Calculated properties

Calculations on H₂ adsorbed on the Cl-precovered (7.5 nm⁻²), Al/Ni-terminated NiAl(110) surface (slab cell with a surface area of 0.94 nm²) with rev-vdW-DF2 (remark: this method missed its lab check on clean surfaces) yield an adsorption energy (negative if bound) of -0.20 eV. With PBE0-D3(BJ)//ωB97X-D3(BJ), we obtain for the gas-phase dissociative electron attachment e⁻ + SiF2(NH2)2 → SiF(NH2)2⁻ + F (remark: not checked against measurements) a thermochemical threshold energy at 0 K of 5.81 eV.